DFT results

[Al(H2O)6]³⁺(aq) + C6H4O2²⁻(aq) ⇌ [Al(C6H4O2)(H2O)4]⁺(aq) + 2 H2O, ligand, in any protonation state: catecholate
functional: LC-ωPBE-D3(BJ)/SMD//B3LYP-D4 with no outer waters
remark: the same calculation in ωB97M-V/SMD missed its lab check; the method's mean absolute error on like measurements is 8.8 log units
log K for binding at 25 °C: 42.4

aqueous complexation reaction [IrCl2(H2O)4]⁺ + Cl⁻ = [IrCl3(H2O)3]⁰ + H2O
functional: DLPNO-CCSD(T)/CBS//B3LYP-D4 plus ωB97M-V/SMD solvation with no outer waters
remark: the same calculation in ωB97M-V/SMD missed its lab check; the method's mean absolute error on like measurements is 9.5 log units
log K for binding at 25 °C: 14.2

aqueous binding of C4H4O6²⁻ to [Pb(H2O)6]²⁺ yielding [Pb(C4H4O6)(H2O)] + 5 H2O, ligand, in any protonation state: L-tartrate
functional: PBE0-D3(BJ)/SMD//B3LYP-D4 with no outer waters
remark: the same calculation in ωB97M-V/SMD missed its lab check; the method's mean absolute error on like measurements is 8.8 log units
log K for binding at 25 °C: 12.1

formation of [CuI(H2O)4]⁺ from [Cu(H2O)6]²⁺ and I⁻ in aqueous solution with release of 2 H2O
functional: ωB97M-V/SMD//B3LYP-D4 with no outer waters
remark: this method missed its lab check; the method's mean absolute error on like measurements is 8.1 log units
log K for binding at 25 °C: 6.4
ΔG°_rxn(25 °C): -36.4 kJ mol⁻¹

aqueous equilibrium [HfF5(H2O)2]⁻ + F⁻ ⇌ [HfF6]²⁻ + 2 H2O
functional: r²SCAN-D4/SMD//B3LYP-D4 with 12 explicit outer waters
remark: the same calculation in ωB97M-V/SMD missed its lab check; the method's mean absolute error on like measurements is 1.9 log units
log K for binding at 25 °C: 1.9

aqueous-phase ligand substitution [Ce(C2H4NO2)(H2O)7]²⁺ + C2H4NO2⁻ → [Ce(C2H4NO2)2(H2O)5]⁺ + 2 H2O, ligand, in any protonation state: glycinate
functional: ωB97M-V/C-PCM//B3LYP-D4 with no outer waters
remark: the same calculation in ωB97M-V/SMD missed its lab check
log K for binding at 25 °C: 15.8

the aqueous equilibrium [Mo(H2O)6]³⁺ + NO3⁻ ⇌ [Mo(NO3)(H2O)5]²⁺ + H2O, ligand, in any protonation state: nitrate
functional: r²SCAN-D4/SMD//B3LYP-D4 with 12 explicit outer waters
remark: the same calculation in ωB97M-V/SMD missed its lab check; the method's mean absolute error on like measurements is 1.9 log units
log K for binding at 25 °C: 3.1

the aqueous equilibrium [In(H2O)6]³⁺ + C6H5O7³⁻ ⇌ [In(C6H5O7)(H2O)4] + 2 H2O, ligand, in any protonation state: citrate
functional: ωB97M-V/SMD//B3LYP-D4 with 12 explicit outer waters
remark: this method missed its lab check; the method's mean absolute error on like measurements is 1.8 log units
log K for binding at 25 °C: 13.1
ΔG°_rxn(25 °C): -74.8 kJ mol⁻¹

aqueous-phase ligand substitution [Pt(H2O)4]²⁺ + C5H7O2⁻ → [Pt(C5H7O2)(H2O)2]⁺ + 2 H2O, ligand, in any protonation state: acetylacetonate
functional: r²SCAN-D4/SMD//B3LYP-D4 with no outer waters
remark: the same calculation in ωB97M-V/SMD missed its lab check; the method's mean absolute error on like measurements is 8.8 log units
log K for binding at 25 °C: 31.3

reaction of [Al(H2O)6]³⁺ with C3H6NO2⁻ in water to give [Al(C3H7NO2)(OH)(H2O)4]²⁺ and H2O, ligand, in any protonation state: β-alaninate
functional: ωB97M-V/C-PCM//B3LYP-D4 with no outer waters
remark: the same calculation in ωB97M-V/SMD missed its lab check
log K for binding at 25 °C: 33.1

formation of dissolved [Cu(H2P2O7)(H2O)5] from [Cu(H2O)6]²⁺ and H2P2O7²⁻ in water with release of H2O, ligand, in any protonation state: pyrophosphate
functional: r²SCAN-D4/SMD//B3LYP-D4 with no outer waters
remark: the same calculation in ωB97M-V/SMD missed its lab check; the method's mean absolute error on like measurements is 8.8 log units
log K for binding at 25 °C: 13.9

the aqueous equilibrium [Ga(H2O)6]³⁺ + CH3S⁻ ⇌ [Ga(CH3S)(H2O)5]²⁺ + H2O, ligand, in any protonation state: methanethiolate
functional: PBE0-D3(BJ)/SMD//B3LYP-D4 with 12 explicit outer waters
remark: the same calculation in ωB97M-V/SMD missed its lab check; the method's mean absolute error on like measurements is 2.2 log units; a structure keeps a stray imaginary mode
log K for binding at 25 °C: 6.9

aqueous complexation reaction [CdF(H2O)5]⁺ + F⁻ = [CdF2(H2O)4]⁰ + H2O
functional: DLPNO-CCSD(T)/CBS//B3LYP-D4 plus ωB97M-V/SMD solvation with no outer waters
remark: the same calculation in ωB97M-V/SMD missed its lab check; the method's mean absolute error on like measurements is 9.5 log units
log K for binding at 25 °C: 10.4

the aqueous equilibrium [Zn(H2O)6]²⁺ + Br⁻ ⇌ [ZnBr(H2O)5]⁺ + H2O
functional: PBE0-D3(BJ)/SMD//B3LYP-D4 with 12 explicit outer waters
remark: the same calculation in ωB97M-V/SMD missed its lab check; the method's mean absolute error on like measurements is 2.2 log units
log K for binding at 25 °C: 0.6

aqueous-phase ligand substitution [Pd(H2O)4]²⁺ + C2H4NO2⁻ → [Pd(C2H4NO2)(H2O)2]⁺ + 2 H2O, ligand, in any protonation state: glycinate
functional: DLPNO-CCSD(T)/CBS//B3LYP-D4 plus ωB97M-V/SMD solvation with no outer waters
remark: the same calculation in ωB97M-V/SMD missed its lab check; the method's mean absolute error on like measurements is 9.5 log units; a structure keeps a stray imaginary mode
log K for binding at 25 °C: 31.5

reaction of [Al(H2O)6]³⁺ with C6H12NO4⁻ in water to give [Al(C6H13NO4)(OH)(H2O)4]²⁺ and H2O, ligand, in any protonation state: bicinate
functional: ωB97M-V/SMD//B3LYP-D4 with no outer waters
remark: this method missed its lab check; the method's mean absolute error on like measurements is 8.1 log units
log K for binding at 25 °C: 19.9
ΔG°_rxn(25 °C): -113.8 kJ mol⁻¹

reaction of [Cu(H2O)4]⁺ with C7H5N2⁻ in water yielding dissolved [Cu(C7H6N2)(OH)] plus 3 H2O, ligand, in any protonation state: benzimidazole
functional: ωB97M-V/C-PCM//B3LYP-D4 with no outer waters
remark: the same calculation in ωB97M-V/SMD missed its lab check
log K for binding at 25 °C: 16.2

reaction [Fe(H2O)6]³⁺ + C3H4N2 ⇌ [Fe(C3H4N2)(H2O)5]³⁺ + H2O in aqueous solution, ligand, in any protonation state: imidazole
functional: ωB97M-V/SMD//B3LYP-D4 with no outer waters
remark: this method missed its lab check; the method's mean absolute error on like measurements is 8.1 log units
log K for binding at 25 °C: 5.6
ΔG°_rxn(25 °C): -32.2 kJ mol⁻¹

reaction of [Fe(H2O)6]²⁺ with NH2OH in water to give [Fe(NH2OH)(H2O)5]²⁺ and H2O, ligand, in any protonation state: hydroxylamine
functional: r²SCAN-D4/SMD//B3LYP-D4 with 12 explicit outer waters
remark: the same calculation in ωB97M-V/SMD missed its lab check; the method's mean absolute error on like measurements is 1.9 log units
log K for binding at 25 °C: 5.8

the aqueous equilibrium [Ga(H2O)6]³⁺ + C5H7O2⁻ ⇌ [Ga(C5H7O2)(H2O)4]²⁺ + 2 H2O, ligand, in any protonation state: acetylacetonate
functional: r²SCAN-D4/SMD//B3LYP-D4 with 12 explicit outer waters
remark: the same calculation in ωB97M-V/SMD missed its lab check; the method's mean absolute error on like measurements is 1.9 log units
log K for binding at 25 °C: 11.8

solution equilibrium [Co(H2O)6]^3+ + C2H8N2 <=> [Co(C2H8N2)(H2O)4]^3+ + 2 H2O with water as the solvent, ligand, in any protonation state: ethylenediamine
functional: DLPNO-CCSD(T)/CBS//B3LYP-D4 plus ωB97M-V/SMD solvation with no outer waters
remark: the same calculation in ωB97M-V/SMD missed its lab check; the method's mean absolute error on like measurements is 9.5 log units
log K for binding at 25 °C: 32.2

complex formation in water (HO2⁻ + [Sc(H2O)7]³⁺ ⇌ [Sc(HO2)(H2O)5]²⁺ + 2 H2O), ligand, in any protonation state: peroxide
functional: PBE0-D3(BJ)/SMD//B3LYP-D4 with 12 explicit outer waters
remark: the same calculation in ωB97M-V/SMD missed its lab check; the method's mean absolute error on like measurements is 2.2 log units
log K for binding at 25 °C: 10.8

the aqueous equilibrium [Ba(H2O)9]²⁺ + C4H4O6²⁻ ⇌ [Ba(C4H4O6)(H2O)7] + 2 H2O, ligand, in any protonation state: L-tartrate
functional: r²SCAN-D4/SMD//B3LYP-D4 with no outer waters
remark: the same calculation in ωB97M-V/SMD missed its lab check; the method's mean absolute error on like measurements is 8.8 log units
log K for binding at 25 °C: 2.5

reaction of [Pt(H2O)4]²⁺ with C3H4N2 in water to give [Pt(C3H4N2)(H2O)3]²⁺ and H2O, ligand, in any protonation state: imidazole
functional: PBE0-D3(BJ)/SMD//B3LYP-D4 with 12 explicit outer waters
remark: the same calculation in ωB97M-V/SMD missed its lab check; the method's mean absolute error on like measurements is 2.2 log units
log K for binding at 25 °C: 11.7